{"compound": "Na3BN2", "space_group": "No. 14", "system": "neutral Na vacancy (11-fold site), supercell of 24 atoms", "method": "PBE", "computed widest gap near the Fermi level [eV]": 1.755, "computed gap between filled and empty levels [eV]": 0.000}
{"compound": "SnSe2", "system": "neutral Sn vacancy in a sheet, supercell of 36 atoms", "method": "HSE06", "remark": "doubtful", "computed widest gap near the Fermi level [eV]": 0.354}
{"compound": "Al5P4As", "space_group": "No. 160", "system": "S-for-P substitution (site 1 of 4), substituted fraction x = 1/12", "method": "revPBE", "computed widest gap near the Fermi level [eV]": 1.366, "computed gap between filled and empty levels [eV]": 0.000}
{"compound": "vacancy-ordered double perovskite Cs2ZrI6", "system": "Ba-for-Cs substitution, 12.5% Ba substitution", "method": "HSE06", "computed widest gap near the Fermi level [eV]": 2.024, "net spin moment of the cell [μB]": 1, "largest spin moment on one atom [μB]": 0.350}
{"compound": "GaP", "space_group": "No. 119", "system": "+2.4% biaxial strain in the (001) plane", "measured": "unstrained GaP (phase not stated): band gap = 2.26 eV (indirect, approximate)", "method": "PBEsol+D3(BJ)", "computed widest gap near the Fermi level [eV]": 1.089, "computed gap between filled and empty levels [eV]": 1.089}
{"compound": "orthorhombic Cd2SnO4", "system": "neutral Cd vacancy, supercell of 28 atoms", "method": "PBE", "computed widest gap near the Fermi level [eV]": 0.960, "computed gap between filled and empty levels [eV]": 0.000}
{"compound": "ZrSnS3Se", "space_group": "P3m1", "method": "B3LYP", "computed widest gap near the Fermi level [eV]": 1.615, "computed gap between filled and empty levels [eV]": 1.615}
{"compound": "Si3Ge3N8", "space_group": "No. 6", "method": "r2SCAN", "computed widest gap near the Fermi level [eV]": 3.890, "computed gap between filled and empty levels [eV]": 3.890}